crystal & space group & functional & ΔE$_f$ [eV/atom] \\
\hline
orthorhombic C4 Hf1 Nb1 V2 & Pmm2 & PET-OMAD-S (machine-learned potential) & -0.61 \\